Within rigid-ion Morse (force field), barium orthostannate (Pnma) (remark: without LO-TO splitting) is found to have a highest phonon wavenumber at q = 0 (without LO–TO splitting) of 775 cm⁻¹.
Tl2SnPbI6 (P4/mmm) was studied in DFT (PBEsol) (remark: without LO-TO splitting), where its highest phonon wavenumber at q = 0 (without LO–TO splitting) equals 129 cm⁻¹.